DFT results

According to DFT (PBE), an atomically thin sheet of BiCl3 has an average in-plane Young's modulus of the sheet of 7.38 N/m. According to DFT (PBEsol), an atomically thin sheet of YCl3 has an average in-plane Young's modulus of the sheet of 10.38 N/m. At the DFT (r2SCAN) level, an atomically thin sheet of WSSe shows an average in-plane Young's modulus of the sheet of 135.8 N/m. According to DFT (PBEsol), an atomically thin sheet of ordered In0.5Ga0.5Te has an average in-plane Young's modulus of the sheet of 49.82 N/m.